Computed values

cubic BAs in F-43m, P migration by the interstitial mechanism, path: the lowest for long-range travel, charge +1; HSE06 (remark: not checked against measurements); migration barrier: 1.29 eV
perovskite BaZrO3 with 1 Al substituting for Zr and 1 H interstitial per 8 formula units, lowest-energy ordering sampled, stress-free Pm structure, pseudocubic axes labeled so that a ≤ b ≤ c; PBEsol on r2SCAN+rVV10 geometries (remark: this method missed its lab check; its symmetry isn't settled); optical dielectric constant ε_opt (E ∥ a): 4.83; b-axis optical permittivity: 4.82; high-frequency dielectric constant along c: 4.80
NaCl-type SrO with 1 Ba substituted for Sr per 16 formula units, all stresses zero, Im-3m, pseudo-cubic a ≤ b ≤ c; PBEsol on r2SCAN+rVV10 geometries (remark: this method missed its lab check); optical dielectric constant ε_opt (E ∥ a): 3.90; b-axis optical permittivity: 3.90; high-frequency dielectric constant along c: 3.90
monoclinic hafnium dioxide, Sn-Lu pair (Sn_{Hf}–Lu_{Hf}), lowest-energy structure taken separately for each charge; HSEsol (remark: the supercell may bias an open shell's anisotropy; not checked against measurements); strain derivative of the defect formation energy, dE_f/dε, for biaxial tension in the (001) plane, q = +1, EF at the VBM: -66 meV/%; first derivative of the defect formation energy with respect to tensile strain, [100] uniaxial stress, q = +1, Fermi level pinned at the top of the valence band: -8 meV/%
decomposition of surface-bound CH3CH(CH3)OH to surface-bound CH3CH(CH2)OH and H on Mo(110) with 10.7 coadsorbed O atoms per nm², surface cell area 1.12 nm²; optB88-vdW//rev-vdW-DF2 (remark: the same calculation in rev-vdW-DF2 missed its lab check on clean surfaces' barriers; the layer has a lower arrangement that the search missed; the barrier may be too high, as the path starts above the reactants' lowest state; any barrier to entering the layer is left out); transition-state energy referenced to the vapour-phase reactant: 0.07 eV
reaction Co(iPr-amd)2* → Co(CH3CH(CH3)NC(CH3)NC(CH3)CH3)(iPr-amd)* + H* on Co/Si-terminated CoSi(100) precovered with 2.6 CH3 per nm², 1.56 nm² cell, iPr-amd: N,N'-diisopropylacetamidinate; optB88-vdW//rev-vdW-DF2 (remark: the same calculation in rev-vdW-DF2 missed its lab check on clean surfaces' barriers; the barrier may be far too high, as the path may not begin at the reactant's lowest pose); transition-state energy referenced to the vapour-phase reactant: -2.58 eV
metathesis reaction CoCl2 + Si2H6 → CoHCl + SiH3SiH2Cl in the gas phase; r2SCAN-D4//ωB97X-D3(BJ) (remark: not checked against measurements); enthalpy change of the reaction at 298 K: 81.8 kJ mol⁻¹
metallic rhodium in Fm-3m, cubic, step-edge kink (close-packed B step with triangular microfacets) on the (111) facet, Rh atom with coordination number 10 (cutoff 3.20 Å) on the unreconstructed (17 19 9) vicinal surface, kink spacing 12.0 Å, terrace width 7.7 Å; PBEsol; outward relaxation perpendicular to the vicinal surface relative to the bulk-terminated position: 0.03 Å; average relative bond-length change Δd/d_bulk: -0.1 %; occupied d-band center relative to the Fermi level: -2.72 eV
supported Zn_3 cluster on bare c-TaN(100) with a distorted substrate, most stable configuration found, no reaction with the surface; PBEsol (remark: the same calculation in r2SCAN+rVV10 missed its lab check; a soft, vacancy-free slab, unlike the real crystal); energy gain per atom on clustering of isolated adatoms (positive if clustering is favorable): 0.32 eV; single-atom removal energy, referenced to an isolated adatom on the surface: 0.49 eV; ΔE per atom relative to bulk metal: 0.57 eV; cluster binding energy per atom with respect to atoms in vacuum (> 0 if bound): 1.01 eV
InGaZnO4 (amorphous, low density, 5.24 g/cm³), Ga atom (bonded to 4 O; 3.54 Å from the defect) at an O vacancy holding one H (charge -1; as H on metal; the missing O was bonded to 2 In and 1 Zn; nearest metals In at 1.5 Å, In at 1.8 Å, Zn at 2.1 Å, Ga at 3.3 Å and Zn at 3.5 Å); r²SCAN (remark: not checked against measurements; a learned potential made the glass; it may ionize in a larger cell; metals trap two of the electrons, and in HSE06 such forms are almost never as stable as charge +1; without the cell's charged background, about 0.2 eV higher per unit of positive charge; with the core hole its sign may differ); initial-state Ga 1s binding energy relative to the average for gallium in the defect-free film: -0.04 eV; change in the atom's initial-state Ga 1s binding energy on introducing the defect: -0.05 eV
splitting of adsorbed SiF3 into adsorbed SiF2 and one fluorine adatom on the silicon-terminated (210) face of HfSi (axis lengths b < c < a); rev-vdW-DF2 (remark: not checked against measurements); surface reaction energy ΔE, each adsorbate in its own cell: 0.00 eV
O vacancy beside 2 Y dopants that replace 2 Hf near the m-HfO2(001)/amorphous SiO2 interface, distance to interface 1 = 0.2 Å, in m-HfO2; HSE06 (remark: one site in one model); total spin magnetization in charge state -2: 0.00 μ_B
(0001) face of alpha-quartz SiO2 bearing 9.7 fluorine atoms per square nanometer, etch step (*O)SiF3 + *Si-F → *O-*Si + SiF4(g) (SiF4 leaving, with a neighbour's F; once the site has reacted with 1 HF), 1.44 nm² surface cell; rev-vdW-DF2//r2SCAN+rVV10 (remark: r2SCAN+rVV10 missed its lab check on barriers); energy barrier: 2.84 eV; reverse activation energy relative to the adsorbed products: 0.73 eV
amorphous oxide of Ga and Zn in the atomic ratio 5:1, Ga atom (bonded to 4 O; 2.40 Å from the defect) at interstitial H (charge +1; as a hydroxyl; nearest metals Ga at 2.4 Å, Zn at 2.5 Å, Ga at 3.0 Å, Ga at 3.1 Å and Ga at 3.2 Å); r²SCAN (remark: not checked against measurements; a learned potential made the glass; without the cell's charged background, about 0.2 eV higher per unit of positive charge; with the core hole its sign may differ); initial-state Ga 1s binding energy relative to the average for gallium in the defect-free film: 0.10 eV; change in the atom's initial-state Ga 1s binding energy on introducing the defect: 0.50 eV
reaction TiCpCl3* → TiCl3* + (Cp)* on Al-terminated Al3Ti(110) precovered with 5.0 C2H5 per nm², surface cell area 1.4 nm²; RPBE//rev-vdW-DF2 (remark: the program warned about an electronic state; the layer rearranges into a higher form than its reference, and a lower one may exist; a lower path, on which other bonds change too, may exist; the reactant is unbound in this method, so this means little); activation energy from the adsorbed reactant: 4.88 eV
hydrogen-terminated germanium (111) with one Ge-H bond per top-layer atom, etch step (*Ge)GeH(OH)2 + HCl(g) → *GeH + GeHCl(OH)2(g) (HCl breaking the last Ge-Ge back bond), 1.25 nm² surface cell; RPBE//r2SCAN+rVV10 (remark: not checked against measurements); E_ads of the reactant (negative if bound): -0.08 eV; ΣE(isolated products) − ΣE(isolated reactants): -0.44 eV; final-state energy relative to the separated reactants (products still adsorbed): -0.29 eV; energy required to desorb the volatile reaction product: -0.15 eV